Simulation summary

Within TPSS, WCuSrBaO6 (I-4, tetragonal) is found to have a net moment of 0.10 μB/atom. Within DFT (PBEsol), the (010) surface plane of FeCuSrO3 (Amm2, orthorhombic) (7.9 Å film) is found to have a net moment of 0.67 μB/atom. CaBeTiPb2 (P4/nmm) was studied in DFT (PBE), where its net moment equals 0.28 μB/atom. Within DFT (PBE), the (001) surface plane of VMnO4 (P2_1/c, monoclinic) (9.8 Å film) is found to have a net moment of 0.67 μB/atom. Within DFT (r2SCAN), a free-standing 2D crystal of SnVSe4 (C2/m, monoclinic) (2 layers) is found to have a net moment of 0.18 μB/atom. The (11-20) surface plane of PdFe (R-3m, rhombohedral) (6.7 Å film) was studied in DFT (LDA), where its net moment equals 1.64 μB/atom. Within DFT (PBE), the (001) surface of MnZnTe2 (Pnnm) (8.3 Å film) is found to have a net moment of 1.16 μB/atom. Within RPBE, the (111) surface of bcc Fe (Im-3m) (4.8 Å film) is found to have a net moment of 2.58 μB/atom. In experiments on AlFe3 (Fm-3m), the saturation moment per atom is 1.3 μB. Within DFT (PBE), AlFe3 (Fm-3m, cubic) is found to have a net moment of 1.50 μB/atom. The (110) surface plane of AlCo2V (Fm-3m, cubic) (8.0 Å film) was studied in WC, where its net moment equals 0.03 μB/atom. In the lab, Fe3Th (R-3m) shows a saturation moment per atom of 1.03 μB (PuNi3 type, 0 K). Within PBEsol+U, Fe3Th (R-3m, rhombohedral) is found to have a net moment of 1.37 μB/atom. The (001) surface plane of MnLaSi2 (Cmcm, orthorhombic) (6.0 Å film) was studied in DFT (PBE), where its net moment equals 0.64 μB/atom. The (100) surface plane of CrCTe (Pmn2_1, orthorhombic) (6.8 Å film) was studied in DFT (PBE), where its net moment equals 0.67 μB/atom. The (001) surface plane of Au2Mn (I4/mmm, tetragonal) (17.4 Å film) was studied in DFT (PBE), where its net moment equals 1.38 μB/atom. The (010) surface plane of NiCoMn2P2 (P2_1/m, monoclinic) (5.1 Å film) was studied in DFT (PBEsol), where its net moment equals 1.01 μB/atom. Within DFT (LDA), CoCl2 (P-3m1, trigonal) is found to have a net moment of 1.00 μB/atom.